First-principles data

According to r2SCAN+D3(BJ)+SOC, Mg substituting for In in LaPd9In2 (space group P4/mmm) (1 in 4) (remark: doubtful: it includes the strain energy of another functional's geometry) has a substitution energy of 0.13 eV.
According to DFT-PBEsol, an Ag dopant on a Rh site (AgRh) (11-fold site) in ScRh₆P₄ (space group No. 174) (sublattice concentration 1/18) has a substitution energy of 1.89 eV.
According to DFT (LDA), a Ba dopant on a K site (BaK) in K₂LiAlH₆ (space group No. 225) (sublattice concentration 1/8) (remark: doubtful: it includes the strain energy of another functional's geometry) has a substitution energy of -0.05 eV.
According to DFT-HSE06, a Ge dopant on a Se site (GeSe) in 1T-TiSe₂ (sublattice concentration 1/18) (remark: doubtful: it includes the strain energy of another functional's geometry) has a substitution energy of 3.27 eV.
At the DFT-r2SCAN level, S substituting for O (site 3 of 8) in Mg7ZnO8 (space group Cm) (1 in 32) (remark: doubtful) shows a substitution energy of 3.08 eV.
At the DFT (LDA) level, Ga substituting for Pb (site 2 of 3) in Pb4SSe3 (space group Imm2) (1 in 16) shows a substitution energy of 0.71 eV.
At the GAM level, a Na dopant on a Nb site (NaNb) in cubic Laves phase NbCr₂ (sublattice concentration 1/8) shows a substitution energy of 5.25 eV.
According to HSE06+D3(BJ), I substituting for Se (3-fold site) in rhombohedral Bi2Se3 (space group R-3m) (1 in 21) (remark: doubtful: it includes the strain energy of another functional's geometry) has a substitution energy of 0.31 eV.
At the r2SCAN+SOC level, an As dopant on a Pd site (As(Pd)) in A15 V₃Pd (sublattice concentration 1/8) shows a substitution energy of -1.72 eV.
According to DFT-r2SCAN, a Mn dopant on a Ru site (MnRu) in NaCa₃RuO₆ (space group No. 167) (sublattice concentration 1/4) (remark: not the ground state) has a substitution energy of -1.60 eV.
According to optB88-vdW, a Cl dopant on a S site (ClS) in LaSAt (space group No. 166) (sublattice concentration 1/8) (remark: doubtful: it includes the strain energy of another functional's geometry) has a substitution energy of 0.61 eV.
At the DFT-PBEsol level, Cu substituting for Ag (site 2 of 2) in Ag3SnSe4 (space group I-42m) (1 in 12) shows a substitution energy of -0.29 eV.
At the DFT-PBEsol level, a Re dopant on a Mn site (ReMn) in LaYMn₄Si₄ (space group No. 123) (sublattice concentration 1/12) shows a substitution energy of 0.30 eV.
At the DFT-r2SCAN level, Cr substituting for Mo (next to 6 Se) in NbMo3Se4Te4 (space group P3m1) (1 in 9) (remark: doubtful: it includes the strain energy of another functional's geometry) shows a substitution energy of 0.69 eV.
According to DFT-PBEsol, an Ag dopant on a Cu site (AgCu) (4-fold site) in La₂PdCu₃Al₄ (space group No. 21) (sublattice concentration 1/9) has a substitution energy of -0.08 eV.
According to DFT-HSE06, a Sc dopant on a Te site (ScTe) (site 1 of 3) in monoclinic As₂Te₃ (sublattice concentration 1/18) (remark: doubtful: it includes the strain energy of another functional's geometry) has a substitution energy of -0.58 eV.